aluminium [Fm-3m], cleavage fracture on a (111) plane decorated with Se_Al substitutional defects, 3.63 Se per nm² or 1 per 4 primitive cells of the plane, neutral cell, cut between atomic planes 2.30 Å apart by r2SCAN+rVV10 on r2SCAN geometries (remark: not checked against measurements) => relaxed work of separation (both faces together) 1.028 J/m²
Co [P63/mmc], cleavage through a sheet of As on Co sites in the (0001) plane, 4.78 As per nm² or 1 per 4 primitive cells of the plane, neutral cell, cut between atomic planes 1.98 Å apart by PBEsol (remark: not checked against measurements) => relaxed work of separation (both faces together) 4.01 J/m²